Simulation summary

formula; case; method; remark; result
Zr3Si2 on ZnTe(001); -; r2SCAN with HSE06 band edges; this method failed its lab check; "electron injection barrier 0.96 eV; hole injection barrier 1.00 eV"
ZrBi deposited on Si (111); -; r2SCAN with HSE06 band edges; this method failed its lab check; "electron injection barrier 0.38 eV; hole injection barrier 0.74 eV"
P in place of Si at the interface of NiSi(100) on Si(111); 1.3×10¹⁴ per cm²; DFT-HSE06; "an idealized interface; the same calculation in r2SCAN failed its lab check"; "Schottky barrier height for electrons 0.37 eV; valence-band Schottky barrier 0.78 eV"
Ni3Si on H-terminated diamond(110); -; r2SCAN with HSE06 band edges; this method failed its lab check; "electron injection barrier 4.85 eV; hole injection barrier 0.44 eV"